{"formula": "GaVO4", "sg": "C2/m", "xc": "DFT (r2SCAN)", "per-axis rms displacement of Ga atoms from equilibrium at 298 K [angstrom]": 0.067, "per-axis rms displacement of V atoms from equilibrium at 298 K [angstrom]": 0.064, "per-axis rms displacement of O atoms from equilibrium at 298 K [angstrom]": 0.086}
{"formula": "AlB2-type ZrB₂", "sg": "P6/mmm, no. 191", "case": "holes", "xc": "r2SCAN + spin-orbit coupling", "remark": "The undoped crystal's own electrons and holes change the coefficient by 10 μV/K or more up to 10²¹ per cm³ at 300 K, up to 10²¹ at 600 K and up to 10²¹ at 900 K, and the second set's often at heavier doping and lower temperature too. Those values, of which some even have their sign reversed, hang on the overlap, and on giving electrons and holes the same relaxation time. r2SCAN can close a real gap. HSE06 gives these bands no gap", "Seebeck coefficient at 600 K and a carrier concentration of 1e+18 cm⁻³ [uV/K]": -23, "Seebeck coefficient at 600 K and a carrier concentration of 1e+19 cm⁻³ [uV/K]": -23, "Seebeck coefficient at 600 K and a carrier concentration of 1e+20 cm⁻³ [uV/K]": -23, "Seebeck coefficient at 600 K and a carrier concentration of 1e+21 cm⁻³ [uV/K]": -26}